{"compound": "the reaction MoH2Cp2* → MoHCp2* + H* on Mo(321) precovered with 1.8 (Cp) per nm²", "system": "1.67 nm² cell", "method": "harmonic transition-state theory on r2SCAN+rVV10//rev-vdW-DF2", "remark": "the same calculation in rev-vdW-DF2 missed its lab check on clean surfaces' barriers; any barrier to entering the layer is left out; may be too fast, as any rise to the separated fragments isn't counted", "base-10 logarithm of the reaction probability per incident gas molecule at 300 °C, if not blocked by the layer": 0.0}
{"compound": "elementary step RuCl2(CO)3* → RuCl(CO)3* + Cl* on NH-covered Ru(0001) with 7.9 preadsorbed NH per nm²", "system": "simulation cell of 1.02 nm² in the surface plane", "method": "harmonic transition-state theory on rev-vdW-DF2", "remark": "this method missed its lab check on clean surfaces' barriers; the barrier may be too high, as the path starts above the reactants' lowest state; the layer rearranges into a higher form than its reference, and a lower one may exist; may be too fast, as any rise to the separated fragments isn't counted", "base-10 logarithm of the reaction probability per incident gas molecule at 300 °C, if not blocked by the layer": 0.0}
{"compound": "elementary step CH3CH2I* → C2H5* + I* on PF3-covered Rh(111) with 3.0 preadsorbed PF3 per nm²", "system": "simulation cell of 1.01 nm² in the surface plane", "method": "harmonic transition-state theory on rev-vdW-DF2", "remark": "this method missed its lab check on clean surfaces' barriers; any barrier to entering the layer is left out", "base-10 logarithm of the reaction probability per incident gas molecule at 300 °C, if not blocked by the layer": 0.0}
{"compound": "splitting of surface-bound CH3CH2I into surface-bound CH2CH2I and one hydrogen adatom on iridium (111) precovered with methylcyclopentadienyl at an areal density of 1.9 nm⁻²", "system": "simulation cell of 1.61 nm² in the surface plane", "method": "harmonic transition-state theory on RPBE//rev-vdW-DF2", "remark": "any barrier to entering the layer is left out; further bonds break past the saddle", "base-10 logarithm of the reaction probability per incident gas molecule at 300 °C, if not blocked by the layer": -10.7}